DFT results

| formula | case | functional | remark | total aluminum spin population [electrons] | total oxygen spin population [electrons] | total phosphorus spin population [electrons] |
|---|---|---|---|---|---|---|
| corundum (Al2O3) | P(Al), spin-1/2 center with charge -3 and roughly C1 symmetry | PBEsol on HSE06 geometries | this charge is never the stable one | 0.08 | 0.38 | 0.54 |